{"compound": "low-density amorphous structure of InGaZnO₄ at 5.24 grams per cubic centimetre", "system": "O atom (bonded to 1 In, 1 Ga and 1 Zn; 3.20 Å from the defect) at interstitial H (charge -1; as H on metal; nearest metals Ga at 1.6 Å, In at 2.7 Å, Ga at 2.7 Å, Ga at 2.9 Å and Zn at 2.9 Å)", "method": "LAK on r²SCAN geometries", "remark": "such values missed their lab check; a learned potential made the glass; usually not the lowest form at this charge", "C_Q(¹⁷O) [MHz]": 5.18}
{"compound": "hydroxylated α-cristobalite SiO₂(101) (single silanols, 4.9 OH/nm²)", "system": "C atom (in C4H11NSi; bonded to 3 H and N; one of 2 alike) of the adsorbed product of the step O-SiMe2(NMe2)* + H → O-SiMe(NMe2)(CH2)* + H2 (earlier: SiMe2(NMe2)2 binds at O-H and loses NMe2 as HNMe2), coverage = 0.61/nm2", "method": "HSE06 ΔSCF on r²SCAN+rVV10 geometries", "remark": "not checked against measurements; the product may have lower forms", "C 1s CLS (ref.: C bonded to 3 H and 1 N in BDMADMS gas) [eV]": 0.21}
{"compound": "EtSH adsorbed on bare monoclinic HfO2(001)", "system": "molecularly adsorbed at 0.95 per nm²", "method": "r²SCAN+rVV10", "remark": "the surface is metastable, as it has a lower form; at best metastable, as a reacted form is lower in r2SCAN+rVV10", "Bader net charge on the adsorbed molecule or its fragments [e]": 0.07, "change in vacuum level on adsorption [eV]": -0.71}
{"compound": "initially bare Mo(100), after adsorbing 7.6 F per nm²", "system": "reaction F(g) → F(surface), 0.79 nm² cell", "method": "r²SCAN+rVV10", "remark": "this method missed its lab check; r2SCAN+rVV10's magnetism here may be an artefact", "mean energy change of the reaction on going from zero to this coverage [eV]": -5.46}
{"compound": "amorphous mixed oxide of indium, gallium and zinc in the atomic proportions 3:1:2", "system": "In atom (bonded to 6 O at 2.08 to 2.48 Å), sample 2, generated by quenching, no defect introduced", "method": "r2SCAN meta-GGA", "remark": "such values missed their lab check, which had only other elements; a learned potential made the glass", "QCC C_Q for In-115 [MHz]": -182, "quadrupole asymmetry parameter η": 0.84}
{"compound": "dimerized Si(100)-(2×1) surface saturated with one H atom per dimer atom", "system": "reaction MoCl5 → MoCl5* (in which the surface's Si-Si bond parts), A = 1.18 nm² per cell", "method": "optB88-vdW//r²SCAN+rVV10", "remark": "r2SCAN+rVV10 missed its lab check on barriers; a spin crossing wasn't calculated; a structure isn't fully relaxed; other bonds change too", "activation barrier relative to the adsorbed state [eV]": 1.02, "transition-state energy relative to the separated reactants [eV]": 0.13}
{"compound": "amorphous indium zinc oxide with an atomic In:Zn ratio of 1:3", "system": "O atom (bonded to 2 In and 2 Zn; to 2 In and 1 Zn without the defect; 2.93 Å from the defect) at interstitial H (charge -1; as H on metal; nearest metals Zn at 1.7 Å, In at 1.9 Å, Zn at 2.6 Å, Zn at 2.8 Å and Zn at 3.2 Å)", "method": "LAK on r²SCAN geometries", "remark": "such values missed their lab check; a learned potential made the glass; usually not the lowest form at this charge", "C_Q(¹⁷O) [MHz]": 3.96}
{"compound": "gas-phase dissociative electron attachment e⁻ + Pt(MeCp)Me → PtMe⁻ + MeCp", "method": "PBE0-D3(BJ)//ωB97X-D3(BJ)", "remark": "not checked against measurements; a ground state's spin is unsure", "thermodynamic energy threshold E_thr at 0 K [eV]": 1.02}
{"compound": "freestanding ZrO₂ membrane with (101) faces and 8 cation layers, derived from the polar oIII polymorph (Pca2_1)", "system": "polar axis c, with 1 × (O²⁻ added on the positive face and O²⁻ taken off on the negative face) per 37 Å² cell", "method": "r²SCAN+rVV10", "remark": "not checked against measurements", "projection of the mid-slab polar displacement onto its bulk direction, normalized by the bulk magnitude [%]": 184, "abs. IP polar displacement, cations vs. anions, film center [Å]": 0.341, "polar displacement Δz (cation minus anion) in the central layers of the slab, toward the positive surface [Å]": 0.409}
{"compound": "near-interface C dangling bond with three Si back-bonds at SiO₂/4H-SiC(112̄0)", "system": "0.8 Å into the 4H-SiC from interface 2, total charge 0, reaction: C• + H2 → C-H + H", "method": "LC-ωPBE + transition-state theory with a kT/h prefactor", "remark": "one path at one site in one model; the same calculation in HSE06 missed its lab check", "decadic logarithm of the forward rate constant in 1/s, corrected for zero-point energy, at 125 °C": 1.6, "decadic logarithm of the forward rate constant in 1/s, corrected for zero-point energy, at 400 °C": 6.4, "log10 of the ZPE-corrected reverse rate constant in s⁻¹ at 125 °C": 2.8, "log10 of the ZPE-corrected reverse rate constant in s⁻¹ at 400 °C": 7.1}
{"compound": "gaseous AsHI", "system": "name: hydridoiodoarsenic", "method": "ωB97M-V//ωB97X-D3(BJ)", "As(4p) character of the hole left by vertical ionisation [%]": 77, "I(5p) character of the hole left by vertical ionisation [%]": 22, "rms radius of the hole orbital for vertical ionization [Å]": 1.8}
{"compound": "Si-O scission by HF (aqueous, HSQ cluster model SiH(OSiH₃)₂-OSiH₃)", "system": "3 extra explicit H2O, [etchant] = 1 M, associative pathway", "method": "PBE0-D3(BJ)/SMD//B3LYP-D4", "remark": "this method missed its lab check; in ωB97M-V/SMD it lies below a neighboring minimum, so is no barrier from that side", "relative Gibbs energy of TS2 (hydrogen transfer, 25 °C, separated reactants as zero) [kJ/mol]": 48.7}
{"compound": "sinoite (disilicon dinitride oxide)", "system": "boron–vacancy complex (B_Si–V_N), charge -1, spin 1/2, about C1 symmetry, nucleus: O with 1 B at 1.42 Å and 1 Si at 1.62 Å, 1.42 Å from the atom with the most spin", "method": "r²SCAN on HSE06 geometries", "remark": "this charge is never the stable one; in a test radical the isotropic part was over 25% off the all-electron value", "isotropic part of the ¹⁷O hyperfine tensor [MHz]": -61.5, "anisotropic ¹⁷O hyperfine coupling constant b (A∥ = a + 2b) [MHz]": -4.11}
{"compound": "NH₂/NH₃-terminated AlN(0001), with NH₂ on 3/4 and NH₃ on 1/4 of the topmost Al atoms", "system": "reaction Hacac → C5H7O2* + H* (Hacac = acetylacetone (enol)), cell footprint 1.00 nm², gas pressure set to 10 Pa", "method": "transition-state theory on ωB97M-V//r²SCAN+rVV10", "remark": "r2SCAN+rVV10 missed its lab check on sticking probabilities; from a constrained structure, not a true saddle; the polar slab has an unscreened field; with estimated vibrations", "Arrhenius activation energy of the surface reaction starting from the adsorbed state at 250 °C [eV]": 0.60, "log10 of the rate constant from the adsorbed state in s⁻¹ at 250 °C": 7.1, "log10 of the reverse rate constant in s⁻¹ at 250 °C": 8.6, "log10 of the one-way (forward) rate per site in s⁻¹ at 250 °C, with no reverse reaction": 0.2}
{"compound": "CO2 adsorbed on Si-terminated Mo3Si(110)", "method": "rev-vdW-DF2", "nearest surface Mo distance from adsorbate O [Å]": 2.12, "nearest surface Si distance from adsorbate C [Å]": 1.94, "nearest surface Mo distance from adsorbate C [Å]": 2.45, "max. O-C bond length (adsorbate) [Å]": 1.30}
{"compound": "two-atom system of uncharged Sr and Sn in free space", "system": "lowest electronic state found, unrestricted calculation", "method": "scalar-relativistic r²SCAN", "N_α − N_β at R = 0.7 Å": 4, "N_α − N_β at R = 0.8 Å": 0.00, "N_α − N_β at R = 0.9 Å": 0.00, "N_α − N_β at R = 1 Å": 0.00, "N_α − N_β at R = 1.1 Å": 0.00, "N_α − N_β at R = 1.2 Å": 0.00}
{"compound": "aqueous cleavage of the Hf-O bond of Hf(OH)3-OY(OH)2(H2O) (a cluster model of doped or mixed HfO2) by acid hydrolysis with H3O⁺", "system": "hydrolysis reaction, 3 additional explicit waters, etchant concentration 1 mol/L", "method": "r²SCAN-D4/SMD//B3LYP-D4", "remark": "this method missed its lab check; the metal has fewer neighbors than in many solids, so may react far more easily than its film; the metal may hold too few waters; ωB97M-V's barriers on metals are below measured ones; forms with a further bridge, which can be much lower, were left out", "ΔG‡(25 °C, largest rise from reactants or any earlier minimum) [kJ/mol]": 33.5, "log10 of the Eyring rate constant per bond (s⁻¹) at 25 °C and 1 M etchant": 6.9}
{"compound": "TiO₂ (rutile)", "system": "(111) film, +2% epitaxial strain, C2/c structure", "method": "DFT-LDA", "remark": "not checked against measurements; functionals give different space groups", "strain energy with respect to the stress-free structure [meV per formula unit]": 30.4, "avg. in-plane stress (tensile +, compressive −) [GPa]": 7.4}
{"compound": "gas-phase ion-pair formation e⁻ + Fe(CO)4(SMe2) → Fe(CO)4⁻ + Me2S⁺ + e⁻", "method": "PBE0-D3(BJ)//ωB97X-D3(BJ)", "remark": "not checked against measurements; the double hybrid and the other functionals disagree", "thermodynamic energy threshold E_thr at 0 K [eV]": 7.44}
{"compound": "bare Ru(0001)", "system": "reaction [C6H13S]* + RuO4 → [C6H13S]ORuO3* at a full inhibitor layer of hexanethiol (bound by HexSH → C6H13S* + ½ H2; 5.7 per nm²), 1.57 nm² cell, gas at 10 Pa", "method": "transition-state theory on optB88-vdW//r²SCAN+rVV10", "remark": "not checked against measurements; each molecule is taken to wait as the bound ion; from a constrained structure, not a true saddle; the top may be a constrained point on the way into the layer; with estimated vibrations", "log10 of the reverse rate constant in s⁻¹ at 250 °C": 1.4, "lg of the reactive collision probability at the surface at 250 °C": -4.5}
{"compound": "rutile GeO2", "space_group": "P42/mnm", "system": "vacancy of Ge, in its lowest form at each charge", "method": "r2SCAN meta-GGA", "remark": "the same atoms are lower as another defect; a doubtful state; not checked against measurements", "relaxation volume ΔV_rel of the 0 charge state [Å^3]": 8.8}
{"compound": "amorphous mixed oxide of indium, gallium and zinc in the atomic proportions 1:1:2", "system": "O atom (neighbours Ga at 1.91 Å (which has 5 O), Zn at 2.08 Å (4 O), Zn at 2.09 Å (4 O), In at 2.21 Å (6 O); 2.25 Å from the defect) at an O vacancy (charge +2; the missing O was bonded to 1 In, 1 Ga and 2 Zn; nearest metals Zn at 1.7 Å, In at 2.3 Å, Ga at 2.5 Å, Zn at 3.1 Å and Zn at 3.3 Å)", "method": "LAK with a full core hole on r²SCAN geometries", "remark": "such values missed their lab check; a learned potential made the glass; includes a lasting rearrangement of the glass", "shift in the O K-edge absorption threshold with respect to the same atom without the defect [eV]": 0.01, "O K-edge XAS centroid shift vs. the same atom in the defect-free structure [eV]": -0.17}
{"compound": "the first intermediate in the aqueous cleavage of the B-O bond of B(OH)2-OSi(OH)3 (a cluster model of borosilicate glass) by HF2⁻ with NH4⁺", "system": "3 further explicit waters, etchant at 1 mol/L, its parts already together, associative path; at this point: adduct", "method": "B3LYP-D4/C-PCM", "length of the B–O bond to the leaving group [Å]": 1.447, "d(B–F) of the new bond [Å]": 1.456, "angle of the new bond relative to the bond to the leaving group [degrees]": 107}
{"compound": "polar Pca2₁ phase of ZrO₂ with 6.25 cat.% Sm and compensating vacancies on 1.56% of O sites", "system": "zero stress, single Zr₃₀Sm₂O₆₃ SQS, single domain, axis 1 ∥ long axis, axis 3 ∥ P (fluorite reference)", "method": "r²SCAN+rVV10", "remark": "not checked against measurements", "piezoelectric stress coefficient e33 [C/m²]": -1.69, "piezoelectric stress coefficient e31 [C/m²]": -1.44, "piezoelectric stress coefficient e32 [C/m²]": -1.90, "piezoelectric stress coefficient e15 [C/m²]": -0.21, "piezoelectric stress coefficient e24 [C/m²]": 0.70}